Simulation summary

monoclinic W₂Mo₂SSe₇ (space group Pm), ε_biax = +1.5% in the (001) plane by GFN1-xTB (tight binding) (remark: doubtful: it relaxed to a cell whose proportions differ from the given one's by over 8%) → m_e* 1.01 m₀
monoclinic TaNbO₅ (space group Pm), uniaxial ε_[001] = +2%, ε_⊥ = 0 by GGA-PBEsol (remark: doubtful) → m_e* 0.54 m₀
cubic perovskite caesium germanium bromide by LDA (VWN) → m_e* 0.12 m₀
AlB7N8 (space group Imm2), at 4 GPa by GFN1-xTB (tight binding) (remark: doubtful: the gap is so narrow that the bands may be inverted) → m_e* 1.18 m₀
cubic ZrVCl₆ (space group Fm-3m) by GGA-PBEsol (remark: not the ground state; doubtful) → m_e* 0.67 m₀
orthorhombic Te₂MoO₉ (space group Cmmm) by GGA-PBEsol → m_e* 0.36 m₀
tetragonal barium aluminum tantalate (Ba₂AlTaO₆) (space group P4/mmm), fixed Sr₂AlTaO₆ cell by r²SCAN (remark: doubtful) → m_e* 0.42 m₀
CsRbMg2I6 (space group P-6m2) by GGA-PBE → m_e* 0.60 m₀
WSe2, sheet by WC → m_e* 0.32 m₀
monoclinic Ba₄GaTaO₈ (space group C2/m), uniaxial strain ∥ [100]: +3.6% by GGA-PBE (remark: doubtful) → m_e* 1.63 m₀
tetragonal zirconium oxide (ZrO₂) (space group P4₂/nmc), ε_biax = -4.5% in the (100) plane by RPBE → m_e* 0.79 m₀
orthorhombic silicon dioxide (SiO₂) (space group Pna2₁), ε_biax = -1.5% in the (001) plane by vdW-DF2 → m_e* 0.54 m₀ [measured: SiO2 (amorphous): electron mass = 0.5 m_e (film, tunnelling effective mass, thermally grown thin oxide, Fowler-Nordheim tunnelling)]